Simulation summary

DFT-HSE06 gives La₂RuCuZn₄ (#38) a formation energy from the elements of -0.34 eV/atom.

r2SCAN+rVV10 gives ZrTiFe₄ (#216) (remark: doubtful) a formation energy from the elements of -0.22 eV/atom.

DFT-HSE06 predicts that K₂BaMgP₂ (#115) has a formation energy from the elements of -0.57 eV/atom.

DFT-r2SCAN gives AlAg₂InO₄ (#164) a formation energy from the elements of -1.62 eV/atom.

DFT (LDA) gives PNSe (I212121) a formation energy from the elements of -0.15 eV/atom.

AM05 gives Cd₄Hg₂Se₄TeS (#8) (remark: doubtful: it includes the strain energy of another functional's geometry) a formation energy from the elements of -0.42 eV/atom.

DFT-PBEsol gives Ti₃O (#65) a formation energy from the elements of -1.50 eV/atom.

DFT-r2SCAN predicts that BaMgS2 (Pmmn) has a formation energy from the elements of -2.05 eV/atom.

DFT-r2SCAN predicts that MgAgS₂O₆ (#12) has a formation energy from the elements of -1.44 eV/atom.

DFT-HSE06 predicts that MoTa₂VC₂ (#6) (remark: doubtful: it includes the strain energy of another functional's geometry) has a formation energy from the elements of -0.57 eV/atom.

DFT-r2SCAN predicts that Cs₂PbZn₂O₄ (#12) has a formation energy from the elements of -1.36 eV/atom.

r2SCAN+SOC gives In2GaNSb2 (P3m1) a formation energy from the elements of 0.10 eV/atom.

r2SCAN+D3(BJ) gives LiTaF₆ (#12) a formation energy from the elements of -3.48 eV/atom.

DFT (LDA) predicts that MgCdZn₃S₅ (#160) (remark: doubtful: it includes the strain energy of another functional's geometry) has a formation energy from the elements of -0.95 eV/atom.

DFT (LDA) gives WFe₅ (#189) (remark: doubtful: it includes the strain energy of another functional's geometry) a formation energy from the elements of -0.11 eV/atom.

DFT-PBEsol gives Na2RbRhCl6 (R3) a formation energy from the elements of -1.40 eV/atom.